First-principles data

| Crystal | System | Functional | Remark | Result |
|---|---|---|---|---|
| ligand release Al(N(CH3)2)Br* → AlBr* + N(CH3)2* on the Al-terminated D023 ZrAl3(110) slab | - | rev-vdW-DF2 | this method missed its lab check | ETS − EIS, with the adsorbed reactant as initial state 0.91 eV |
| CH3CCHC* → CH2CCHC* + H*, Al/Cu-terminated θ-CuAl2(101) | - | optB88-vdW//rev-vdW-DF2 | the same calculation in rev-vdW-DF2 missed its lab check | ETS − EIS, with the adsorbed reactant as initial state 1.53 eV |
| splitting of Hf(NH2)I4* into HfI4* + NH2* on the mixed hafnium/nitrogen-terminated HfN(100) surface | - | rev-vdW-DF2 | this method missed its lab check | ETS − EIS, with the adsorbed reactant as initial state 1.01 eV |
| SiH4* → SiH3* + H* on I-precovered, Si-terminated tetragonal MoSi2(112) (6.5 I/nm²) | 1.24 nm² cell | RPBE//rev-vdW-DF2 | the surface itself rearranges; the layer has a lower arrangement that the search missed; the reactant is unbound in this method, so this means little | ETS − EIS, with the adsorbed reactant as initial state 1.63 eV |
| Si3H8* decomposition to SiH3SiHSiH3* + H* over Co/Si-terminated CoSi(100) with 13.7 atoms/nm² of predeposited silicon | 1.17 nm² cell | optB88-vdW//rev-vdW-DF2 | the same calculation in rev-vdW-DF2 missed its lab check on clean surfaces' barriers | ETS − EIS, with the adsorbed reactant as initial state 0.52 eV; activation barrier for the back reaction starting from separately adsorbed products 1.64 eV; apparent activation energy relative to the gas-phase reactant -0.16 eV |
| reaction Rh(acac)(cod)* → Rh(cyclo[CH2CH2CHCHCH2CHCHCH])(acac)* + H* on Rh(211) | acac: acetylacetonate, cod: 1,5-cyclooctadiene | rev-vdW-DF2 | this method missed its lab check | ETS − EIS, with the adsorbed reactant as initial state 0.40 eV; apparent activation energy relative to the gas-phase reactant -3.11 eV |
| the reaction SiBr2* → SiBr* + Br* on Si-terminated NbSi2(10-12) precovered with 15.6 Si per nm² | 1.53 nm² cell | rev-vdW-DF2 | this method missed its lab check on clean surfaces' barriers; the surface itself rearranges; an adsorbed state may be short-lived; the layer has a lower arrangement that the search missed; the layer is metastable | ETS − EIS, with the adsorbed reactant as initial state 0.36 eV |
| CH3CH2CH2CH3* → CH3CH2CH2CH2* + H* on Ir(100) | - | rev-vdW-DF2 | this method missed its lab check | ETS − EIS, with the adsorbed reactant as initial state 0.41 eV; apparent activation energy relative to the gas-phase reactant -0.16 eV |
| Mo(CH2CHCHCH2)2* → Mo(CH2CHCHCH2)(CH2CHCHCH)* + H* on Mo(110) | - | optB88-vdW//rev-vdW-DF2 | the same calculation in rev-vdW-DF2 missed its lab check | ETS − EIS, with the adsorbed reactant as initial state 0.62 eV |
| CF* → C* + F* on N-precovered Ru(0001) (5.9 N atoms/nm²) | 1.02 nm² cell | r2SCAN+rVV10//rev-vdW-DF2 | the same calculation in rev-vdW-DF2 missed its lab check on clean surfaces' barriers | ETS − EIS, with the adsorbed reactant as initial state 1.56 eV; activation barrier for the back reaction starting from separately adsorbed products 1.19 eV; ETS(covered) − ETS(clean), both relative to the gas phase 1.19 eV |
| reaction Ti(CH3)2(NH3)Cp2* → Ti(CH3)(NH3)Cp2* + CH3* on N/Ti-terminated TiN(100) | - | optB88-vdW//rev-vdW-DF2 | the same calculation in rev-vdW-DF2 missed its lab check | ETS − EIS, with the adsorbed reactant as initial state 0.58 eV |
| reaction Ni(dmap)2* → Ni(CH3N(CH3)CH2C(CH3)O)(dmap)* + H* on Al-terminated Ni2Al3(10-11) | dmap: 1-dimethylamino-2-propoxide | RPBE//rev-vdW-DF2 | - | ETS − EIS, with the adsorbed reactant as initial state 1.49 eV; apparent activation energy relative to the gas-phase reactant -1.95 eV |
| reaction Sc(Me-amd)3* → Sc(Me-amd)2* + Me-amd* on Al/Sc-terminated Al3Sc(111) precovered with 6.9 H per nm² | 2.03 nm² cell, Me-amd: N,N'-dimethylacetamidinate | rev-vdW-DF2 | this method missed its lab check on clean surfaces' barriers; the layer rearranges into a higher form than its reference, and a lower one may exist; the search may have missed a lower arrangement of the layer | ETS − EIS, with the adsorbed reactant as initial state 0.32 eV; apparent activation energy relative to the gas-phase reactant -1.67 eV |
| reaction C6H6* → cyclo[CCHCHCHCHCH]* + H* on Ru/Si-terminated CsCl-type RuSi(110) precovered with 14.4 Si per nm² | 0.97 nm² cell | rev-vdW-DF2 | this method missed its lab check on clean surfaces' barriers | ETS − EIS, with the adsorbed reactant as initial state 1.37 eV; apparent activation energy relative to the gas-phase reactant 0.85 eV |
| the reaction SiCl2OCH3* → SiClOCH3* + Cl* on Si-terminated HfSi(210) (axes b < c < a) | - | rev-vdW-DF2 | this method missed its lab check | ETS − EIS, with the adsorbed reactant as initial state 0.05 eV |
| elementary step SiHCl3* → SiHCl2* + Cl* at the Si/Ti-terminated (0001) surface of Ti5Si3 | - | rev-vdW-DF2 | this method missed its lab check; the program warned about an electronic state; the saddle has no imaginary mode on a rigid slab; the barrier may be too low, as DFT didn't follow the whole path; it probably has a faster way to split | ETS − EIS, with the adsorbed reactant as initial state 0.05 eV |
| decomposition of TaF5* to TaF4* + F* over silicon-terminated TaSi2(10-12) with preadsorbed hydrogen (13.8 atoms/nm²) | 1.53 nm² cell | optB88-vdW//rev-vdW-DF2 | the same calculation in rev-vdW-DF2 missed its lab check on clean surfaces' barriers; the layer rearranges into a higher form than its reference, and a lower one may exist | ETS − EIS, with the adsorbed reactant as initial state 0.88 eV; apparent activation energy relative to the gas-phase reactant 0.16 eV |
| the reaction Al(N(CH3)2)(iPr-amd)* → Al(N(CH3)2)* + iPr-amd* on Al/Cu-terminated η2-CuAl(001) (axes b < c < a) | iPr-amd: N,N'-diisopropylacetamidinate | r2SCAN+rVV10//rev-vdW-DF2 | the same calculation in rev-vdW-DF2 missed its lab check; the barrier may be too low, as DFT didn't follow the whole path; DFT didn't follow the whole path | ETS − EIS, with the adsorbed reactant as initial state 1.12 eV |
| hydrogen loss from adsorbed CH3CHCH (CH3CHCH* → CH2CHCH* + H*) on the Ni/Si-terminated NiSi(010) slab with bulk axes b < a < c | - | optB88-vdW//rev-vdW-DF2 | the same calculation in rev-vdW-DF2 missed its lab check | ETS − EIS, with the adsorbed reactant as initial state 0.96 eV |
| the reaction Al(N(CH3)2)(iPr-amd)* → Al(N(CH3)2)* + iPr-amd* on Al-terminated NiAl(100) | iPr-amd: N,N'-diisopropylacetamidinate | optB88-vdW//rev-vdW-DF2 | the same calculation in rev-vdW-DF2 missed its lab check | ETS − EIS, with the adsorbed reactant as initial state 0.56 eV |
| reaction Ru(acac)(CO)* → Ru(CO)* + acac* on Al/Ru-terminated RuAl(110) | acac: acetylacetonate | r2SCAN+rVV10//rev-vdW-DF2 | the same calculation in rev-vdW-DF2 missed its lab check; the saddle has no imaginary mode on a rigid slab; the slab's lower magnetic state isn't used | ETS − EIS, with the adsorbed reactant as initial state 0.87 eV |
| the reaction Ti(N(CH3)2)4* → Ti(N(CH3)2)3* + N(CH3)2* on Si-terminated C54-TiSi2(111) precovered with 8.8 Si per nm² | 1.82 nm² cell | optB88-vdW//rev-vdW-DF2 | the same calculation in rev-vdW-DF2 missed its lab check on clean surfaces' barriers; the barrier may be far too high, as the path may not begin at the reactant's lowest pose; the search may have missed a lower arrangement of the layer | ETS − EIS, with the adsorbed reactant as initial state 0.42 eV; apparent activation energy relative to the gas-phase reactant -1.38 eV |
| decomposition of surface-bound COOH to surface-bound CO2 and H on Si-terminated ZrSi2(021) (c < a < b) | - | rev-vdW-DF2 | this method missed its lab check | ETS − EIS, with the adsorbed reactant as initial state 0.64 eV |
| elementary step CH3CCH* → CH2CCH* + H* at the Co/Si-terminated (110) surface of CoSi2 | - | r2SCAN+rVV10//rev-vdW-DF2 | the same calculation in rev-vdW-DF2 missed its lab check | ETS − EIS, with the adsorbed reactant as initial state 1.26 eV; apparent activation energy relative to the gas-phase reactant -1.61 eV |
| reaction Rh(CH2CHCH2)(CO)2* → Rh(CH2CHCH)(CO)2* + H* on Si-terminated MnP-type RhSi(011) (axes b < a < c) precovered with 20.2 Rh per nm² | 1.58 nm² cell | rev-vdW-DF2 | this method missed its lab check on clean surfaces' barriers; an adsorbed state may be short-lived; it may split as it lands; the barrier may be too high, as the path starts above the reactants' lowest state | ETS − EIS, with the adsorbed reactant as initial state 0.90 eV |
| decomposition of MoF5* to MoF4* + F* over silicon-terminated Mo3Si(110) with preadsorbed iodine (5.2 atoms/nm²) | 1.35 nm² cell | RPBE//rev-vdW-DF2 | - | ETS − EIS, with the adsorbed reactant as initial state 0.42 eV; apparent activation energy relative to the gas-phase reactant 0.27 eV; ETS(covered) − ETS(clean), both relative to the gas phase 1.63 eV |
| the reaction Si3H8* → SiH3SiH2* + SiH3* on Si-terminated IrSi(011) (axes b < a < c) precovered with 2.5 CH2CHCH2 per nm² | 1.57 nm² cell | optB88-vdW//rev-vdW-DF2 | the same calculation in rev-vdW-DF2 missed its lab check on clean surfaces' barriers; it may split as it lands; the layer rearranges into a higher form than its reference, and a lower one may exist; the path may rise further; only an estimate, as no saddle converged; further bonds break past the saddle | ETS − EIS, with the adsorbed reactant as initial state 1.08 eV |